crystal	system	theory	remark	nearest-neighbour distance from the molecule's Cl to surface Ir [Å]	nearest-neighbour distance from the molecule's Hf to surface Ir [Å]	height of the precursor Hf atom above the topmost heavy atom of the undisturbed layer [Å]	sum of the Bader net atomic charges over the adsorbed molecule [e]
Ir (111), bare	HfCl4 adsorbed on a full inhibitor layer of (dimethylamino)trimethylsilane (bound by SiMe3(NMe2) → SiC5H14N* + ½ H2; 1.9 per nm²), surface cell area 1.59 nm²	r2SCAN+rVV10	the inhibitors move aside, over an unknown barrier	2.45	2.69	-2.6	-0.22